Crystal	Space group	Case	Theory	Remark	Square-wire resistivity at 295 K and 5 nm linewidth [μΩ·cm]	Square-wire resistivity at 295 K and 10 nm linewidth [μΩ·cm]	Square-wire resistivity at 295 K and 20 nm linewidth [μΩ·cm]
RhZn	Pm-3m	(111) top surface, current along [10-1], single crystal with fully diffuse surfaces	r2SCAN + a Boltzmann size-effect model	not checked against measurements; its bulk resistivity comes from a calculation that missed its lab check	19.2	11.8	8.03